{"formula": "Sc3ZnO", "sg": "P63/m", "xc": "r2SCAN meta-GGA", "resistivity–mean free path product along the worst axis [×10⁻¹⁶ Ω m²]": 70.3, "degree of transport spin polarisation [%]": 76}
{"formula": "Y7Au2S2", "sg": "Imm2", "xc": "r2SCAN meta-GGA", "resistivity–mean free path product along the worst axis [×10⁻¹⁶ Ω m²]": 103, "degree of transport spin polarisation [%]": 16}
{"formula": "Ba4Ag2O", "sg": "P21/m", "xc": "r2SCAN meta-GGA", "resistivity–mean free path product along the worst axis [×10⁻¹⁶ Ω m²]": 73.1}
{"formula": "PrCoC2", "sg": "Cc", "xc": "r2SCAN meta-GGA", "resistivity–mean free path product along the worst axis [×10⁻¹⁶ Ω m²]": 239}